{"compound": "polar orthorhombic hafnium(IV) oxide", "space_group": "No. 29", "system": "W_Hf center", "method": "hybrid DFT (HSE06)", "remark": "further charges may be stable", "0–0 transition energy for hole capture starting from charge state 0 [eV]": 3.22, "d_FC (hole capture, initial charge state 0) [eV]": 0.93, "average phonon energy for hole capture in charge state 0 [meV]": 76, "lower bound to the Huang-Rhys S factor for hole capture at a centre in charge state 0": 12.4, "classical barrier for nonradiative hole capture in charge state 0 [eV]": 1.40, "photoluminescence peak energy for radiative recombination of a valence-band hole with the defect in charge state 0 [eV]": 2.29}
{"compound": "Dy1 Te2 Tl1 (0001)", "space_group": "No. 166", "system": "top layer a half-occupied layer of Tl, then Te, from the bulk band edges", "method": "r2SCAN+rVV10", "remark": "4f levels left out", "electron affinity χ [eV]": 2.6}
{"compound": "O2 S1 Se1 Sr2 Zn2", "space_group": "No. 156", "system": "F_O center, crystallographic site 1c: x/a = 2/3, y/b = 1/3, z/c = 0.94", "method": "r2SCAN with HSE06 band edges", "remark": "further charges may be stable", "(+/-) CTL above the VBM [eV]": 2.92, "(+/-) CTL below the CBM [eV]": 0.18}
{"compound": "ordered In0.5Al0.5Sb (101)", "space_group": "No. 122", "system": "top layer a half-occupied layer of Sb, then In, from the bulk band edges", "method": "r2SCAN+rVV10", "ionization energy [eV]": 4.7}